{"formula": "La2AgIn", "sg": "Fm-3m", "xc": "PBEsol, harmonic", "lowest optical phonon at Γ (negative if imaginary) by PBEsol [cm⁻¹]": 51, "highest phonon at Γ without the LO shift by PBEsol [cm⁻¹]": 115, "lowest phonon among the waves that double the cell (negative if imaginary) by PBEsol [cm⁻¹]": -36, "most imaginary phonon (negative, or 0 if there is none) by PBEsol [cm⁻¹]": -36, "top of the phonon spectrum by PBEsol [cm⁻¹]": 123}